First-principles data

Calculations on B on Si's site next to N on Si's site in diamond cubic Si (Fd-3m) (charge -1, spin 1/2, about C3v symmetry, nucleus: Si with 4 Si at 2.36 Å, 5.59 Å from the atom with the most spin, mean of 3 alike) with DD-PBE0 on HSE06 geometries (remark: sensitive to the k-mesh) yield a net spin within the atom's Voronoi cell of 0.016 electrons.